1. Ta5Si3 in Fmmm, neutral Si vacancy (10-fold site), 32-atom cell, Si-rich: TPSS (remark: doubtful: it includes the strain energy of another functional's geometry) formation enthalpy 4.47 eV
2. SnSi5Ge6 in P3m1, In_Sn, 1 in every 4 substituted: LDA (remark: doubtful) total spin moment per cell 0.000 Bohr magnetons, largest local magnetic moment (spin contribution) 0.000 Bohr magnetons
3. Ti2ZrN2O in I4mm, (110) surface, t_film = 10.9 Å: BLYP (remark: doubtful: it includes the strain energy of another functional's geometry) γ_surf 0.63 J/m^2
4. dhcp Co, (0001) surface, t_film = 9.9 Å: GGA-PBEsol net magnetic moment μ 1.70 μ_B/atom
5. covellite CuS: PBEsol+D3 DOS near EF (about ±0.4 eV) 0.295 states/eV per atom
6. TaGa2Al in I-4m2: GGA-PBEsol unit-cell parameter a 3.797 Å, c-axis length 8.640 Å, density 9.263 g/cm³, ⟨dNN⟩ 2.685 Å, smallest interatomic separation 2.685 Å
7. GaAl4ScN6 in Cm: GGA-PBEsol E_f -1.25 eV per atom
8. AlNiReLu in F-43m, (110) surface, t_film = 6.7 Å: GGA-PBE work function φ 3.76 eV